Computed values

When cobalt replacing aluminum in sapphire (Al2O3) (net magnetization 0 μB (q = 0), 1 μB (q = -1), metastable geometry for q = -1) is calculated with DD-r²SCAN (remark: a lower electronic state was found; such values missed their lab check), the emission linewidth at 0 K for electron capture by the 0 charge state is 0.85 eV and the emission linewidth at 0 K for hole capture by the -1 charge state is 0.81 eV.

When Al on Si's site next to C on Si's site in β-Si3N4 [P63/m] (net spin 1 μB at charge 0 and 0 μB at charge -1, in a metastable form at charge 0) is calculated with DD-r²SCAN (remark: such values missed their lab check), the emission linewidth at 0 K for electron capture by the 0 charge state is 0.69 eV.

We ran HSE06 hybrid DFT on a complex of an oxygen vacancy defect and silicon replacing hafnium in baddeleyite-type HfO2 (O site with Hf coordination number 3 and average bond distance 2.08 Å, supercell moment 1 μB for charge +1, 0 μB for charge 0, metastable atomic arrangement for charge +1) (remark: one charge is never the lowest (negative U); such values missed their lab check) and found that its emission linewidth at 0 K for electron capture by the +1 charge state is 0.54 eV.

When nickel replacing aluminum in rhombohedral perovskite LaAlO3 (total spin moment of 1 μB in the 0 charge state and 2 μB in the -1 charge state) is calculated with HISS (remark: such values missed their lab check), the emission linewidth at 0 K for electron capture by the 0 charge state is 0.66 eV.

We ran HSE06 hybrid DFT on Ni on Zr's site in monoclinic ZrO2 [P21/c] (net spin 1 μB at charge +1 and 2 μB at charge 0) (remark: the same atoms are lower as another defect; such values missed their lab check) and found that its emission linewidth at 0 K for electron capture by the +1 charge state is 0.62 eV.

We ran HSE06 hybrid DFT on a complex of a nitrogen interstitial and germanium replacing gallium in wurtzite GaN (total spin moment of 1 μB in the +1 charge state and 0 μB in the 0 charge state) (remark: such values missed their lab check) and found that its emission linewidth at 0 K for electron capture by the +1 charge state is 0.43 eV.

When a complex of a carbon vacancy defect and phosphorus replacing carbon in 4H-SiC [P6_3mc] (first defect on the hexagonal (h) and second on the cubic (k) C site, net magnetic moment 0 μB when the charge is +1 and 1 μB when it is 0) is calculated with DD-r²SCAN (remark: one charge is never the lowest (negative U); such values missed their lab check), the emission linewidth at 0 K for electron capture by the +1 charge state is 0.35 eV and the emission linewidth at 0 K for hole capture by the 0 charge state is 0.40 eV.

When a complex of a hydrogen interstitial and a gallium vacancy defect in monoclinic Ga2O3 (Ga site with O coordination number 4 and average bond distance 1.84 Å, supercell moment 1 μB for charge +1, 2 μB for charge 0, metastable atomic arrangement for charge +1) is calculated with DD-r²SCAN (remark: may be a broken-symmetry spin state; one charge is never the lowest (negative U); the spin is unsure; such values missed their lab check), the emission linewidth at 0 K for electron capture by the +1 charge state is 0.60 eV.

When palladium replacing gallium in cubic GaAs (total spin moment of 2 μB in the -1 charge state and 1 μB in the -2 charge state) is calculated with HSE06 hybrid DFT (remark: the spin is unsure; such values missed their lab check), the emission linewidth at 0 K for hole capture by the -2 charge state is 0.11 eV.

We ran HISS on a complex of a carbon interstitial and gold on a lattice site in c-Si (total spin moment of 0 μB in the -1 charge state and 1 μB in the -2 charge state) (remark: the same atoms are lower as another defect; the spin is unsure; may be a broken-symmetry spin state; such values missed their lab check) and found that its emission linewidth at 0 K for hole capture by the -2 charge state is 0.12 eV.

We ran HISS on titanium replacing lanthanum in hexagonal La2O3 (net magnetization 1 μB (q = 0), 0 μB (q = -1), metastable geometry for q = -1) (remark: a lower electronic state was found; the host also self-traps holes; such values missed their lab check) and found that its emission linewidth at 0 K for hole capture by the -1 charge state is 0.51 eV.

When carbon replacing oxygen in ordered Hf0.5Zr0.5O2 [Pc] (at an O site coordinated by 2 Hf and 2 Zr (mean distance 2.19 Å), magnetic moment 1 μB in charge state +3 and 0 μB in charge state +2) is calculated with DD-r²SCAN (remark: it has rearranged away from the named sites; the host also self-traps holes; such values missed their lab check), the emission linewidth at 0 K for hole capture by the +2 charge state is 0.53 eV.

We ran HISS on nitrogen replacing oxygen in rutile SnO2 [P4_2/mnm] (total spin moment of 2 μB in the +3 charge state and 1 μB in the +2 charge state) (remark: it has rearranged away from the named sites; one charge is never the lowest (negative U); such values missed their lab check) and found that its emission linewidth at 0 K for electron capture by the +3 charge state is 0.60 eV.

We ran HISS on a complex of oxygen on a lattice site and beryllium on a lattice site in cubic C [Fd-3m] (total spin moment of 1 μB in the +1 charge state and 0 μB in the 0 charge state) (remark: such values missed their lab check) and found that its emission linewidth at 0 K for electron capture by the +1 charge state is 0.55 eV.

When a complex of aluminum on a lattice site and aluminum on a lattice site in diamond-cubic Ge [Fd-3m] (total spin moment of 0 μB in the 0 charge state and 1 μB in the -1 charge state) is calculated with HISS (remark: a lower electronic state was found; the pair isn't bound at some charges; such values missed their lab check), the emission linewidth at 0 K for electron capture by the 0 charge state is 0.22 eV.

When Cu on Ga's site in zinc-blende GaP [F-43m] (net spin 1 μB at charge -1 and 0 μB at charge -2) is calculated with r2SCAN meta-GGA (remark: such values missed their lab check), the emission linewidth at 0 K for electron capture by the -1 charge state is 0.12 eV and the emission linewidth at 0 K for hole capture by the -2 charge state is 0.11 eV.

We ran HISS on a hydrogen interstitial in 2H-WS2 [P6_3/mmc] (total spin moment of 1 μB in the 0 charge state and 0 μB in the -1 charge state) (remark: such values missed their lab check) and found that its emission linewidth at 0 K for electron capture by the 0 charge state is 0.14 eV and its emission linewidth at 0 K for hole capture by the -1 charge state is 0.11 eV.

When germanium replacing yttrium in cubic Y2O3 [Ia-3] (Y site with O coordination number 6 and average bond distance 2.28 Å, supercell moment 0 μB for charge -1, 1 μB for charge -2, metastable atomic arrangement for charge -1) is calculated with HISS (remark: one vibration describes it poorly; the host also self-traps holes; such values missed their lab check), the emission linewidth at 0 K for hole capture by the -2 charge state is 0.44 eV.

When palladium replacing magnesium in periclase (MgO) (total spin moment of 1 μB in the -1 charge state and 0 μB in the -2 charge state) is calculated with HSE06 hybrid DFT (remark: such values missed their lab check), the emission linewidth at 0 K for hole capture by the -2 charge state is 0.61 eV.

When a complex of a gallium vacancy defect and hafnium replacing indium in monoclinic InGaZnO4 [P2/m] (cation-ordered structure, In site coordinated by 6 O, average distance 2.19 Å, total magnetic moment 1 μB for q = +1 and 2 μB for q = 0, metastable configuration for q = +1) is calculated with DD-r²SCAN (remark: may be a broken-symmetry spin state; one charge is never the lowest (negative U); such values missed their lab check), the emission linewidth at 0 K for electron capture by the +1 charge state is 0.50 eV.

We ran HISS on a complex of a hydrogen interstitial and calcium replacing aluminum in wurtzite AlN [P6_3mc] (total spin moment of 1 μB in the -1 charge state and 0 μB in the -2 charge state) (remark: one charge is never the lowest (negative U); the pair isn't bound at some charges; such values missed their lab check) and found that its emission linewidth at 0 K for electron capture by the -1 charge state is 0.77 eV and its emission linewidth at 0 K for hole capture by the -2 charge state is 0.65 eV.

When ruthenium replacing titanium in rutile TiO2 (net magnetization 3 μB (q = +1), 2 μB (q = 0), metastable geometry for q = +1) is calculated with HISS (remark: depends on the cell's size; such values missed their lab check), the emission linewidth at 0 K for electron capture by the +1 charge state is 0.60 eV.

When a complex of an oxygen vacancy defect and aluminum replacing silicon in low quartz (SiO2) (total spin moment of 1 μB in the 0 charge state and 0 μB in the -1 charge state) is calculated with DD-r²SCAN (remark: one charge is never the lowest (negative U); such values missed their lab check), the emission linewidth at 0 K for electron capture by the 0 charge state is 0.79 eV and the emission linewidth at 0 K for hole capture by the -1 charge state is 0.75 eV.